Simulation summary

Compound, Case, Method, Remark, "Energy change from the bare film (per pair of charges put on the faces, taking up HF and giving off H2O, negative if favorable) [eV]"
"freestanding (001)-oriented ZrO2 thin film 6 cation layers thick, cut from the ferroelectric orthorhombic Pca2_1 phase", "polar along c, 2 F⁻_ads (positive face) and 2 F_O (negative face) per 27 Å² surface cell, polarity labels refer to the as-cut slab", r2SCAN+rVV10, "not checked against measurements; the film left that phase as it relaxed, and what it became depends on the search; rough, as the bare film leaves this phase", -3.225